Calculated properties

Within PBE, InScGa2N4 (R3m, #160) is found to have a volume of 11 Å3/atom.